Computed values

Task: estimate the r2SCAN+rVV10 result for Rb2Hg2PdCl8 (C2/m).
Answer: elastic constant (C44) 6.0 GPa, elastic constant (C55) 10.1 GPa, elastic constant (C66) 9.0 GPa, elastic constant (C15) 4.3 GPa, elastic constant (C25) 1.3 GPa and elastic constant (C35) -0.8 GPa

Task: estimate the r2SCAN+rVV10 shifted to the HSE06 gap result for RbTaI6 (F-43m).
Answer: refractive index at long wavelengths 2.40, electronic permittivity 5.76, refractive index at 589 nm 3.75, onset of direct absorption at 1 per μm 1.72 eV, calculated onset above band gap 0.15 eV and onset of direct absorption at 10 per μm 2.11 eV

Q: What does r2SCAN+rVV10 give for CsNaGa2I8 (R-3)?
A: The electrons per atom (filled shells, Cs 5p) is 6.0, the band centre from the valence band top (filled shells, Cs 5p) is -7.26 eV, the electrons per atom (filled shells, Ga 4s) is 1.1, the band centre from the valence band top (filled shells, Ga 4s) is -6.68 eV, the electrons per atom (filled shells, Ga 4p) is 1.8 and the electrons per atom (filled shells, I 5p) is 5.3.

Task: estimate the r2SCAN meta-GGA result for Hf2Te (C2/m).
Answer: shear modulus 42.0 GPa, Young's modulus 108 GPa, Poisson ratio 0.29, density 11.2 g/cm³, hydrostatic bulk modulus 85.1 GPa and universal anisotropy index 0.89